1. Cl$_{2}$O$_{5}$Sc$_{2}$Sr$_{3}$ in No. 139: DD-r2SCANH with spin-orbit coupling calculated VBM–CBM gap 7.2 eV
2. Li$_{5}$N$_{3}$Si in No. 20: HSE calculated VBM–CBM gap 4.4 eV
3. Cl$_{32}$Cu$_{7}$Ga$_{7}$Hg$_{2}$ in No. 1: r²SCAN calculated VBM–CBM gap 0.2 eV
4. rock-salt zinc monoxide: PBE0 calculated VBM–CBM gap 3.4 eV; vs lab value: ZnO (P63mc): band gap = 3.37 eV (300 K)
5. Ni4ZnB4 in Pmmn: r²SCAN calculated VBM–CBM gap 0.0 eV
6. AlGeZr$_{2}$ in No. 38: LDA calculated VBM–CBM gap 0.0 eV
7. c-boron nitride: HSE06+D3 calculated VBM–CBM gap 5.8 eV; vs lab value: band gap = 6.4 eV (zincblende, 300 K)
8. RuAs (ruthenium monoarsenide) in No. 62: r²SCAN calculated VBM–CBM gap 0.0 eV